Simulation summary

Crystal & Symmetry & System & Method & Remark & E_f [eV] \\
\hline
ordered InTe0.4Se0.2S0.4 & C2/m, No. 12 & Se_Te[0] defect, 30-atom simulation cell, with respect to the elemental phases & r²SCAN & - & -0.44 \\
Sc3RuCo2Ga3 & P31m, No. 157 & Ga_Co[0] defect, 27-atom simulation cell, with respect to the elemental phases & GGA-PBEsol & - & -0.76 \\
ordered MgGa1.5Al0.5O4 & R3m, No. 160 & Vac_O[0] defect (next to 2 Ga and 2 Mg), 28-atom simulation cell, with respect to the elemental phases & r2SCAN+rVV10 & - & 5.91 \\
RhZn2Ga & P4/mmm & neutral Ga vacancy, 32-atom cell, from the pure elements & MACE-MPA-0 (machine-learned potential) & - & 0.66 \\
ScPtZn & Cmcm & neutral Pt-on-Sc antisite, 36-atom cell, from the pure elements & GGA-PBEsol & - & 1.99 \\
Fe3Co2PtNi6 & Pmm2, No. 25 & Ni_Fe[0] defect (next to 2 Co and 10 Ni), 48-atom simulation cell, with respect to the elemental phases & GGA-PBEsol & - & 0.41 \\
TiHfCN & Pmm2, No. 25 & Hf_Ti[0] defect (next to 4 C and 2 N), 32-atom simulation cell, with respect to the elemental phases & MACE-MPA-0 (machine-learned potential) & - & -0.25 \\
ZrCuAl & P-6m2, No. 187 & Cu_Al[0] defect, 36-atom simulation cell, with respect to the elemental phases & r²SCAN & - & 1.37 \\
Ca8Pt5Au & I-4, No. 82 & Vac_Ca[0] defect (site 1 of 2), 28-atom simulation cell, with respect to the elemental phases & HSE & doubtful: it includes the strain energy of another functional's geometry & 1.33 \\
In5AlAs3Sb3 & P3m1, No. 156 & Sb_As[0] defect (site 2 of 3), 36-atom simulation cell, with respect to the elemental phases & r²SCAN & - & 0.28 \\
Zn7S3Te4 & Imm2, No. 44 & Vac_S[0] defect (site 1 of 2), 28-atom simulation cell, with respect to the elemental phases & r2SCAN+D4 & - & 4.03 \\
ordered Na0.5Li0.5BeP & P-3m1, No. 164 & Vac_Na[0] defect, 54-atom simulation cell, with respect to the elemental phases & GGA-PBEsol & - & 2.26 \\
Hf2GeSb & R3m, No. 160 & Vac_Ge[0] defect, 28-atom simulation cell, with respect to the elemental phases & r²SCAN & - & 3.05 \\
HfZr2O & Pnna & neutral Zr interstitial, 32-atom cell, from the pure elements & GGA-PBEsol & - & 4.09 \\
VMo2NbS8 & Cm, No. 8 & H_i[0] defect, 24-atom simulation cell, with respect to the elemental phases & HSE06+D3(BJ) & doubtful: it includes the strain energy of another functional's geometry & -0.38 \\
CdZn3STe3 & Pm & neutral S-on-Te antisite (site 1 of 3), 32-atom cell, from the pure elements & GGA-PBEsol & - & -0.50 \\